Computed values

formula; symmetry; system; theory; largest shift of a host atom [Å]
trigonal LaNiO₆At; P312; neutral interstitial argon atom (Arᵢ), 27-atom cell; r²SCAN; 0.501
tetragonal MgLa₂CoC; P4/mmm; neutral lanthanum-site vacancy (VLa), 30-atom cell; r²SCAN; 3.155